{"formula": "BiInTe3", "sg": "R3m", "xc": "r2SCAN+rVV10", "average volume per atom [Å³ per atom]": 36}
{"formula": "calcite-type GaBO3", "sg": "R-3c", "xc": "r2SCAN", "shear modulus G [GPa]": 117, "Young's modulus [GPa]": 297}